How well do first-principles methods describe CaGa4 (I4/mmm)?

Lattice constant a. Calculations give 4.4 Å with DFT (PBE) and 4.322 Å with DFT (r2SCAN). Experiment gives 4.365 Å (BaAl4 type).

Lattice constant c. Calculations give 10.62 Å with DFT (r2SCAN) and 10.83 Å with DFT (PBE). Experiment gives 10.65 Å (BaAl4 type).